- BaRhO6I (P312), (11-20) surface, thickness t = 5.2 Å: r2SCAN average nearest-neighbor distance 1.916 Å, film thickness (nucleus to nucleus) 4.214 Å, shortest interatomic distance d_min 1.775 Å